formula, system, theory, length of the new F-Ge bond in the product [Å]
"bare Ge(100), with buckled dimers (p(2×2))", "reaction WF5* → WF4* + F* (further dissociation; following WF6 → WF5* + F*; the grafted W is bonded to one Ge of the surface), 1.28 nm² cell", r²SCAN+rVV10, 1.76